DFT results

## ilmenite-type MnO3Sn (R-3, no. 148), at 7.5 GPa
r²SCAN+rVV10 results
calculated minimum direct energy gap: 0.731 eV

## vacancy-ordered double perovskite cesium tellurium chloride (Fm-3m, no. 225)
revPBE results
calculated minimum direct energy gap: 2.881 eV

## rock-salt lanthanum arsenide, at 2 GPa
r²SCAN results
remark: doubtful
DOS near EF (about ±0.2 eV): 0.042 states/eV per atom

## Se4SnV (P3m1, no. 156)
PBE+D3(BJ) results
DOS near EF (about ±0.2 eV): 0.419 states/eV per atom
spin polarization near EF: 69.86 %
largest atomic spin magnetic moment: 1.236 μB